(100) surface of Si$_{0.5}$Ge$_{0.5}$ in the 2×1 reconstruction with one Cl at each end of every dimer, etch step (*Ge)GeCl3 + *Si-Cl → *Ge-*Si + GeCl4(g), where the two that stay were already bonded before the step (GeCl4 leaving, with a neighbour's Cl; once the site has reacted with 2 HCl), reactant geometry at the Ge center: r(Ge-Cl) = 2.15, 2.15, 2.16 Å, r(Ge-Ge) = 2.49 Å, the 2.49 Å bond dissociates, in-plane cell area 1.22 nm²
functional: RPBE//r²SCAN+rVV10
remark: not checked against measurements; includes the strain of a crowded layer; one random arrangement of the alloy
reaction energy (to the separated products, at the best site found): -0.39 eV

otherwise H-covered 4H-SiC(11-20), reaction AlCl3(g) → AlCl2* + Cl* (dissociative adsorption; AlCl2 goes to the C atom and Cl to the Si atom) at two bonded surface atoms (bare Si and bare C), 1.07 nm² cell
functional: r²SCAN+rVV10
remark: not checked against measurements
ΔE from reactants at infinite separation to product: -2.96 eV